First-principles data

Formula	Space group	Functional	Formation energy [eV/atom]
KLiAg3NBr2	#160	PET-OMat-S (machine-learned potential)	-0.31